HfSeS (No. 216) | HSE06 | calculated band gap E$_{g}$: 1.0 eV